- gas-phase dissociative electron attachment e⁻ + InMe(vinyl) → In(vinyl) + CH3⁻: B2GP-PLYP-D3(BJ)//ωB97X-D3(BJ) (remark: not checked against measurements) thermochemical threshold energy at 0 K 1.01 eV
- the gas-phase dissociative electron attachment e⁻ + Ti(O)H2 → TiH2 + O⁻: r²SCAN-D4//ωB97X-D3(BJ) (remark: not checked against measurements) thermochemical threshold energy at 0 K 5.71 eV
- gas-phase EI fragmentation pathway GaHCl2 + e⁻ → GaCl2 + H⁺ + 2e⁻: ωB97M-V//ωB97X-D3(BJ) (remark: not checked against measurements) thermochemical threshold energy at 0 K 16.72 eV
- the gas-phase dissociative electron attachment e⁻ + IrCp(CNMe) → IrCp⁻ + CNMe, CNMe: methyl isocyanide: r²SCAN-D4//ωB97X-D3(BJ) (remark: not checked against measurements; a ground state's spin is unsure) thermochemical threshold energy at 0 K 2.03 eV
- electron attachment to an isolated PH(SiH3) molecule with dissociation into neutral PH and the SiH3⁻ anion: CCSD(T)//ωB97X-D3(BJ) (remark: not checked against measurements) thermochemical threshold energy at 0 K 1.39 eV
- gas-phase dissociative ionization e⁻ + n-C4F9 → C2F5 + C2F4⁺ + 2 e⁻, parent molecule: nonafluorobutyl radical: PBE0-D3(BJ)//ωB97X-D3(BJ) (remark: not checked against measurements) thermochemical threshold energy at 0 K 11.17 eV
- gas-phase ion-pair formation e⁻ + Mo(NtBu)H2 → Mo(NtBu)H⁺ + H⁻ + e⁻: r²SCAN-D4//ωB97X-D3(BJ) (remark: not checked against measurements) thermochemical threshold energy at 0 K 8.53 eV
- gas-phase dissociative electron attachment e⁻ + Ge(allyl)2 → Ge(allyl) + allyl⁻: B2GP-PLYP-D3(BJ)//ωB97X-D3(BJ) (remark: not checked against measurements) thermochemical threshold energy at 0 K 1.60 eV
- the gas-phase dissociative electron attachment e⁻ + Ni(O2CH) → Ni + O2CH⁻: PBE0-D3(BJ)//ωB97X-D3(BJ) (remark: not checked against measurements) thermochemical threshold energy at 0 K 0.52 eV
- the gas-phase ion-pair formation e⁻ + SiF3(OtBu) → SiF2(OtBu)⁺ + F⁻ + e⁻: r²SCAN-D4//ωB97X-D3(BJ) (remark: not checked against measurements) thermochemical threshold energy at 0 K 11.12 eV
- gas-phase EI fragmentation pathway SiH2ClI + e⁻ → SiH2I + Cl⁺ + 2e⁻: ωB97M-V//ωB97X-D3(BJ) (remark: not checked against measurements) thermochemical threshold energy at 0 K 17.63 eV
- the gas-phase ion-pair formation e⁻ + GaMe2(NH3) → GaMe2⁻ + NH3⁺ + e⁻: CCSD(T)//ωB97X-D3(BJ) (remark: not checked against measurements) thermochemical threshold energy at 0 K 9.67 eV
- gas-phase dissociative electron attachment e⁻ + SnMe3(O2CH) → SnMe3⁻ + O2CH: ωB97M-V//ωB97X-D3(BJ) (remark: not checked against measurements) thermochemical threshold energy at 0 K 2.76 eV
- gas-phase dissociative ionization e⁻ + SiCpCl2 → SiCl2⁺ + Cp + 2 e⁻: r²SCAN-D4//ωB97X-D3(BJ) (remark: not checked against measurements) thermochemical threshold energy at 0 K 10.73 eV
- gas-phase ion-pair formation e⁻ + Al(EtCp)Me2 → AlMe2⁺ + EtCp⁻ + e⁻: PBE0-D3(BJ)//ωB97X-D3(BJ) (remark: not checked against measurements) thermochemical threshold energy at 0 K 7.85 eV
- electron-impact ion-pair formation from gas-phase CuCl(OH) yielding CuCl⁺ and OH⁻: PBE0-D3(BJ)//ωB97X-D3(BJ) (remark: not checked against measurements) thermochemical threshold energy at 0 K 10.96 eV